Task: estimate the DFT-r2SCAN result for F as an interstitial at the interface of Si0.75Ge0.25 on Si(001) (1.69×10¹⁴ per cm²) (remark: the alloy is an ordered stand-in).
Answer: interstitial energy in the silicon interior with respect to the main interface site 0.04 eV, energy at an interstitial site in the interface with respect to the main interfacial site 0.00 eV and E(interstitial in Si0.75Ge0.25 bulk) − E(main interface site) 0.00 eV

Q: What does DFT-r2SCAN give for substitutional Te on the Si site at the C54-TiSi2(311)/Si(111) interface (1.3×10¹⁴ cm⁻²) (remark: the contact is strongly strained; an idealized interface; this method failed its lab check)?
A: The energy with respect to the main interfacial site when replacing Si in the silicon interior is 1.79 eV, the energy change on moving the impurity from the main interface site to a substitutional site in the third atomic layer of Si is 0.57 eV, the substitutional impurity energy in the second atomic plane of silicon, referenced to the principal interface site is 0.00 eV, the ΔE vs. main interface site (Si site, atomic layer 1 of Si) is 0.48 eV, the ΔE of X_Si in the first C54-TiSi2 atomic layer vs. the main interface site is 0.23 eV and the ΔE(X_Si, bulk C54-TiSi2), referenced to the main interface site is 0.64 eV.